r2SCAN on HSE06 geometries run on bixbyite indium sesquioxide, N–F complex (N_O–F_i), charge -1, spin 1/2, about C1 symmetry, nucleus: F with 4 In at 2.22 to 2.41 Å and 4 O at 2.44 to 2.53 Å, part of the defect, 4.14 Å from the atom with the most spin (remark: a lower, rearranged state exists) finished: net spin on the atom (in its Voronoi cell) = -0.001 electrons
transition-state theory on r2SCAN+rVV10 run on amorphous HfO2 with 6.7 OH per 100 Å² of surface, reaction C2H5O* + H* → EtOH at a full inhibitor layer of ethanol (bound by EtOH + OH* → C2H5O* + H2O; 5.9 per nm²), 1.19 nm² cell (remark: this method missed its lab check on layers' densities and losses; one patch of a glass that a learned potential made) finished: log10 of the rate constant of desorption of the gaseous product in s⁻¹ (250 °C) = 9.4
rev-vdW-DF2 run on NEt3 adsorbed on bare RuO2(110), coverage 0.85 per nm², intact (remark: the same calculation in r2SCAN+rVV10 missed its lab check) finished: adsorption energy (negative if bound) = -1.61 eV
transition-state theory on rev-vdW-DF2//r2SCAN+rVV10 run on clean TiN(100), reaction [C4H9S]* + Zr(NMe2)4 → NMe2* + [C4H9S]Zr(NMe2)3 (Zr(NMe2)4 = tetrakis(dimethylamido)zirconium) at a full inhibitor layer of butanethiol (bound by BuSH → C4H9S* + ½ H2; 5.6 per nm²), less one molecule per cell,, 1.78 nm² cell, gas at 10 Pa (remark: not checked against measurements; a higher saddle may lie on the way; from a constrained structure, not a true saddle; other bonds change too; the reference layer relaxed to a lower form; with estimated vibrations) finished: log10 of the reverse rate constant in s⁻¹ (250 °C) = 0.3